DFT results

| formula | symmetry | case | method | remark | phonon thermal conductivity at 200 K [W m-1 K-1] | phonon thermal conductivity at 400 K [W m-1 K-1] | phonon thermal conductivity at 600 K [W m-1 K-1] |
|---|---|---|---|---|---|---|---|
| β-N<sub>4</sub>Si<sub>3</sub> | P6<sub>3</sub>/m | H-for-N substitution, Wyckoff 2c N site on the threefold axis, charge state -2, H displaced off the site like an interstitial next to a vacancy, without free-carrier scattering, defect density 1×10^20 cm^-3, averaged over directions | PBEsol (partly with r2SCAN force constants) + T-matrix and Boltzmann transport | the same calculation in r2SCAN missed its lab check on dopants that give free carriers; the defect's scattering is probably a little low; this method makes the pure crystal's conductivity far too high; rough, as an atom is too loosely held to be harmonic | 108 | 61.7 | 44.0 |
| wurtzite InN | P6<sub>3</sub>mc | B-for-In substitution, charge +1, 1 unpaired electron, off-site B, no free-carrier scattering, 1×10²⁰ cm⁻³, direction-averaged | HSE06 (partly with r2SCAN force constants) + T-matrix and Boltzmann transport | the same calculation in r2SCAN missed its lab check on dopants that give free carriers; the defect's scattering is probably a little low; leaves out scattering by the defect's spin or reorientation; from a small supercell, whose images affect the defect strongly | 68.9 | 40.2 | 29.4 |
| zinc-blende BP | - | Mo at an interstitial site, neutral charge state, defect density 1×10²⁰ cm⁻³ | r2SCAN + T-matrix and Boltzmann transport | this method missed its lab check; may not be converged in the phonon mesh; rough, as an atom is too loosely held to be harmonic | 89.6 | 62.7 | 51.6 |
| c-BN | - | Si at an interstitial site, defect charge +2, concentration 1e20 cm⁻³, carrier-phonon scattering not included | PBEsol (partly with r2SCAN force constants) + T-matrix and Boltzmann transport | the same calculation in r2SCAN missed its lab check on dopants that give free carriers; the defect's scattering is probably a little low; from a small supercell, whose images affect the defect strongly | 324 | 212 | 192 |
| Si-I | - | Cl substitutional, q = +2, 1 unpaired spin, defect density 1e20 cm⁻³, without phonon-carrier scattering | r2SCAN + T-matrix and Boltzmann transport | this method missed its lab check on dopants that give free carriers; leaves out scattering by the defect's spin or reorientation; rough, as an atom is too loosely held to be harmonic; its structure depends on the supercell's size | 54.6 | 38.5 | 30.0 |
| 4H-CSi | - | Cl at an interstitial site, 4H polytype, +1 charge state, defect concentration 1×10²⁰ cm⁻³, free-carrier scattering neglected, directionally averaged | PBEsol (partly with r2SCAN force constants) + T-matrix and Boltzmann transport | the same calculation in r2SCAN missed its lab check on dopants that give free carriers; the defect's scattering is probably a little low | 350 | 142 | 95.7 |
| zinc-blende Ge<sub>0.5</sub>Si<sub>0.5</sub> | - | Fe-for-Si substitution, ordered structure, charge state -2, 4 unpaired electrons, free-carrier scattering neglected, defect concentration 1 × 10²⁰ cm⁻³ | PBEsol (partly with r2SCAN force constants) + T-matrix and Boltzmann transport | the same calculation in r2SCAN missed its lab check on dopants that give free carriers; leaves out scattering by the defect's spin or reorientation; the real, disordered material conducts heat much less well; sensitive to a small gap between the defect's levels | 55.9 | 31.9 | 23.3 |
| diamond-cubic Ge | Fd-3m | Nb substitutional, neutral charge state, 1 unpaired electron, off-site Nb, resembling a vacancy–interstitial pair, defect concentration 1 × 10²⁰ cm⁻³ | HSE06 (partly with r2SCAN force constants) + T-matrix and Boltzmann transport | the same calculation in r2SCAN missed its lab check; leaves out scattering by the defect's spin or reorientation; rough, as its electronic state depends on the k-points | 42.0 | 24.6 | 18.0 |
| cubic AsGa | - | P at an interstitial site, defect charge -1, concentration 1e20 cm⁻³, carrier-phonon scattering not included | HSE06 (partly with r2SCAN force constants) + T-matrix and Boltzmann transport | the same calculation in r2SCAN missed its lab check on dopants that give free carriers; the defect's scattering is probably a little low; from a small supercell, whose images affect the defect strongly | 26.7 | 16.5 | 12.1 |
| alpha-Ga<sub>2</sub>O<sub>3</sub> | R-3c | F at an interstitial site, defects of charge -1 at 1×10²⁰ cm⁻³, no scattering by free electrons or holes, mean over crystal directions | PBEsol (partly with r2SCAN force constants) + T-matrix and Boltzmann transport | the same calculation in r2SCAN missed its lab check on dopants that give free carriers; the defect's scattering is probably a little low | 23.3 | 10.4 | 6.85 |
| alpha-GaN | - | Cl at an interstitial site, defects of charge +1 at 1×10²⁰ cm⁻³, no scattering by free electrons or holes, mean over crystal directions | PBEsol (partly with r2SCAN force constants) + T-matrix and Boltzmann transport | the same calculation in r2SCAN missed its lab check on dopants that give free carriers; the defect's scattering is probably a little low | 93.3 | 59.7 | 45.8 |